- La₃Sb₂S(10-10) in P-3m1, trigonal, 3.8 Å slab: r2SCAN density of states N(E) averaged over approximately E_F ± 0.2 eV 0.450 states/eV per atom